Simulation summary

| Formula | Symmetry | System | Theory | Remark | Result |
|---|---|---|---|---|---|
| CsTe2O6 | Fd-3m | neutral Te vacancy, 36-atom cell | r²SCAN | - | mean density of states in a window of roughly ±0.4 eV centred on EF 0.529 states/eV per atom |
| PtV2Te6 | - | neutral antisite Pt on the vanadium sublattice in a sheet, 27-atom supercell, elemental reference states | r2SCAN+D3(BJ) | - | formation energy 0.12 eV |
| monoclinic Al5NAs4 | Cm | (010) face, d_slab = 7.7 Å | GGA-PBEsol | - | electron affinity 4.14 eV |
| monoclinic Co5Ni4CuAg2 | Cm | - | r²SCAN | - | calculated band gap 0.00 eV |
| LaAgZn2 | Fm-3m | - | r2SCAN+SOC | - | formation energy per atom -0.26 eV per atom |
| rhombohedral CoPt3 | R-3m | (11-20) face, d_slab = 5.4 Å | r²SCAN | - | net spin moment 0.83 μB per atom |
| β-zinc pyrovanadate | C2/m | Co-on-vanadium substitution, x_Co = 16.7% | r²SCAN | - | total magnetization of the cell 3.997 μ_B; highest spin moment of any atom 2.551 μ_B |
| cubic SrCu7O12 | Im-3 | - | MS-B86bl | - | mean density of states in a window of roughly ±0.4 eV centred on EF 0.410 states/eV per atom |
| tetragonal Ca2PdH4 | I4/mmm | (100) face, d_slab = 8.8 Å | SCAN | doubtful: it includes the strain energy of another functional's geometry | E_surf 1.02 J/m2 |
| trigonal Zr3Co2Cu3 | P31m | neutral antisite Cu on the Zr sublattice, periodic cell with 24 atoms | r²SCAN | - | mean density of states in a window of roughly ±0.4 eV centred on EF 0.718 states/eV per atom |
| manganese disulfide | - | Fe-on-Mn substitution in a sheet, x_Fe = 25% | LDA | - | total magnetization of the cell 8.92 μ_B; highest spin moment of any atom 2.427 μ_B |
| trigonal Sr2Ag2PBi | P3m1 | neutral vacancy on the Sr sublattice (site 2 of 2), periodic cell with 24 atoms | r²SCAN | - | mean density of states in a window of roughly ±0.4 eV centred on EF 0.225 states/eV per atom |